DFT results

According to r2SCAN+rVV10, Y,Ga-codoped polar orthorhombic (Pca2_1) ZrO2 with Y on 3.12% and Ga on 3.12% of the cation sites and compensating vacancies on 1.56% of the O sites (fully relaxed, single Zr30YGaO63 SQS) (remark: not checked against measurements) has an a lattice parameter of 5.262 Å, a b lattice parameter of 5.068 Å and a c-axis lattice constant of 5.095 Å.